Compound; Symmetry; Theory; Result
RaVOF4; Fdd2; r2SCAN+U; "nearest neighbours (V–O) 1.61 Å; nearest neighbours (V–F) 1.90 Å; nearest neighbours (Ra–F) 2.75 Å"
ordered HfGe0.5Si0.5; P2_1/m; DFT (r2SCAN); "nearest neighbours (Ge–Si) 2.51 Å; nearest neighbours (Hf–Si) 2.67 Å"
Zr2Ti2GeSi; P4mm; DFT (r2SCAN); "nearest neighbours (Ti–Si) 2.68 Å; nearest neighbours (Ti–Ge) 2.72 Å; nearest neighbours (Zr–Si) 2.80 Å; nearest neighbours (Zr–Ge) 2.81 Å"
Fr2TlAlH6; Fm-3m; DFT (r2SCAN); "nearest neighbours (Al–H) 1.79 Å; nearest neighbours (Tl–H) 2.69 Å; nearest neighbours (Fr–H) 3.20 Å"
CaY4Zn5; P4/mmm; DFT (r2SCAN); "nearest neighbours (Y–Zn) 3.04 Å; nearest neighbours (Ca–Zn) 3.20 Å"
Tl2PdBr3F; Amm2; r2SCAN+rVV10; "nearest neighbours (Pd–F) 2.04 Å; nearest neighbours (Pd–Br) 2.39 Å; nearest neighbours (Tl–F) 2.81 Å"
Pd12InBi3; P4/mmm; DFT (r2SCAN); "nearest neighbours (Pd–In) 2.83 Å; nearest neighbours (Pd–Pd) 2.83 Å; nearest neighbours (Pd–Bi) 2.86 Å"
Nb2MnFe5B2; P4/mbm; DFT (r2SCAN); "nearest neighbours (Fe–B) 2.10 Å; nearest neighbours (Nb–B) 2.45 Å; nearest neighbours (Mn–Fe) 2.47 Å"
Y2Ni9In; Cmmm; DFT (r2SCAN); "nearest neighbours (Ni–Ni) 2.38 Å; nearest neighbours (Ni–In) 2.50 Å; nearest neighbours (Y–Ni) 2.79 Å"
MoGeAs; C2/m; DFT (r2SCAN); "nearest neighbours (As–As) 2.44 Å; nearest neighbours (Mo–As) 2.54 Å; nearest neighbours (Mo–Ge) 2.68 Å"
Sr4Y2Cu4Fe2O15; Fmmm; r2SCAN+U; "nearest neighbours (Fe–O) 1.83 Å; nearest neighbours (Cu–O) 1.92 Å; nearest neighbours (Y–O) 2.33 Å; nearest neighbours (Sr–O) 2.60 Å"
ThAl; Cmcm; DFT (r2SCAN); "nearest neighbours (Al–Al) 2.64 Å; nearest neighbours (Th–Al) 3.18 Å"
ordered LaPd2Sn1.5Si0.5; P-4m2; DFT (r2SCAN); "nearest neighbours (Pd–Si) 2.58 Å; nearest neighbours (Pd–Sn) 2.58 Å; nearest neighbours (La–Sn) 3.42 Å"
Hf6Co2Ir; Immm; DFT (r2SCAN); "nearest neighbours (Hf–Co) 2.46 Å; nearest neighbours (Hf–Ir) 2.71 Å"
MnPd6Pt5; Cmmm; DFT (r2SCAN); "nearest neighbours (Pd–Pt) 2.71 Å; nearest neighbours (Mn–Pd) 2.74 Å; nearest neighbours (Mn–Pt) 2.74 Å; nearest neighbours (Pt–Pt) 2.75 Å"
HfAgZn; P4/nmm; DFT (r2SCAN); "nearest neighbours (Ag–Zn) 2.67 Å; nearest neighbours (Hf–Zn) 2.93 Å"
BaZnOS; Pca2_1; DFT (r2SCAN); "nearest neighbours (Zn–O) 1.98 Å; nearest neighbours (Zn–S) 2.37 Å; nearest neighbours (Ba–O) 2.69 Å"
TaW2; I4/mmm; DFT (r2SCAN); "nearest neighbours (W–W) 2.73 Å; nearest neighbours (Ta–W) 2.80 Å"
Ti2Pt3Si4; Cmce; DFT (r2SCAN); "nearest neighbours (Pt–Si) 2.39 Å; nearest neighbours (Ti–Si) 2.78 Å"
Rb3Ho3US8; R-3m; r2SCAN+rVV10; "nearest neighbours (U–S) 2.72 Å; nearest neighbours (Ho–S) 2.73 Å; nearest neighbours (Rb–S) 3.32 Å"
Zr3NbAl2; P-3m1; DFT (r2SCAN); "nearest neighbours (Zr–Al) 2.81 Å; nearest neighbours (Zr–Nb) 2.88 Å"
SrRu2Ge2; I4/mmm; DFT (r2SCAN); "nearest neighbours (Ru–Ge) 2.43 Å; nearest neighbours (Sr–Ru) 3.37 Å"
Ag2ScF5; Pnma; DFT (r2SCAN); "nearest neighbours (Sc–F) 2.02 Å; nearest neighbours (Ag–F) 2.42 Å"
TlInO3; R-3; DFT (r2SCAN); "nearest neighbours (In–O) 2.14 Å; nearest neighbours (Tl–O) 2.20 Å"